Calculated properties

BaFe2F8 (space group C2) | r2SCAN+U and HSE06 | maximum e_33 over all directions 0.26 C m⁻² | max. longitudinal piezo coefficient d 6.1 pC/N | largest shear piezoelectric modulus d 16.7 pC/N | magnitude of the hydrostatic piezoelectric coefficient d_h 1.6 pC/N | max. longitudinal piezo voltage constant g 76.1 mV m/N | largest squared thickness coupling factor 1.0 %
La2MgNiO6 (space group R-3) | r2SCAN+U | electron Fröhlich parameter α_e 2.36 | binding energy of the electron polaron 128 meV | e⁻ polaron eff. mass 2.1 m_e | Frohlich coupling strength for holes 3.06 | binding energy of the hole polaron 170 meV | polaron effective mass m_p* (holes) 4.8 m_e